Computed values

| Crystal | Symmetry | Method | Remark | Relative energy E_rel (reference: P4322 ordering) [meV atom⁻¹] |
|---|---|---|---|---|
| SiGe | Pmma | rSCAN | doubtful: it includes the strain energy of another functional's geometry | -0.240 |